Simulation summary

Within transition-state theory on r2SCAN+rVV10 (no better than guessing on published processes), the initial uptake of tricarbonyl(cycloheptatriene)molybdenum after the inhibitor acetylacetone (enol) (100 Pa; a layer with a one-molecule gap in each cell wherever it stays) on bare Mo(110) vs. amorphous Si3N4, NH2 and NH densities 4.3 and 4.3 nm⁻² (P_prec = 10 Pa) (remark: this method missed its lab check on sticking probabilities; first steps on ideal surfaces, not a film's selectivity; one patch of a glass that a learned potential made; the limits are for a further step that takes 1 s or no time; the slab has a lower form; this approach missed its lab check on selectivity; uptake on Mo(110) is rough) is found to have a lower bound on the base-10 logarithm of the uptake rate on Mo(110) relative to Si3N4 at 150 °C of 8.0, a lower bound on the base-10 logarithm of the uptake rate on Mo(110) relative to Si3N4 at 250 °C of 3.5, a lower bound on the base-10 logarithm of the uptake rate on Mo(110) relative to Si3N4 at 350 °C of 0.5, an upper limit of log10 of the uptake rate on Mo(110) over that on Si3N4 at 150 °C of 13.5, an upper limit of log10 of the uptake rate on Mo(110) over that on Si3N4 at 250 °C of 12.0 and an upper limit of log10 of the uptake rate on Mo(110) over that on Si3N4 at 350 °C of 11.0.